Calculated properties

## Zr2CN [P-3m1], neutral vacancy on the C sublattice (V(C)) (site 1 of 2), 36 atoms per supercell, pure elements as reference
PBEsol results
remark: doubtful: it includes the strain energy of another functional's geometry
ΔEf: 1.29 eV